* ScIrAs(100) in No. 62: PET-MAD adsorption energy of whole CH4 by a learned potential, which relaxed the structures -0.42 eV, energy of CH4's fragments side by side by a learned potential, which relaxed the structures -0.22 eV